Computed values

According to HSE, trigonal ordered Ba0.5Ca0.5 (space group P-3m1, #164) has an E_f of 0.1 eV atom⁻¹.